Simulation summary

Task: estimate the r2SCAN ΔSCF result for substitutional Bi on the Al site in corundum (Al₂O₃) (charge -2, atom: Bi with 6 O at 2.15 to 2.77 Å, part of the defect) (remark: such values missed their lab check, which had only other elements; the frozen core may make Bi's shifts too large).
Answer: core-level Bi 4f binding-energy shift (relative to Bi on Al's site at charge +2) -5.43 eV, initial-state part of the Bi 4f shift (relative to Bi on Al's site at charge +2) -5.42 eV and final-state (screening) part of the Bi 4f shift (relative to Bi on Al's site at charge +2) -0.01 eV

Task: estimate the HSE06 ΔSCF on r2SCAN geometries result for the Bi$_\text{Si}$–Sb$_\text{Si}$ pair in diamond cubic elemental silicon (Fd$\bar{3}$m, #227) (charge 0, atom: Bi with 3 Si at 2.64 to 2.65 Å and 1 Sb at 3.14 Å, part of the defect) (remark: such values missed their lab check, which had only other elements; one k-point can split like atoms by about 0.3 eV; the frozen core may make Bi's shifts too large).
Answer: core-level Bi 4f binding-energy shift (relative to Bi on Si's site at charge +1) -0.95 eV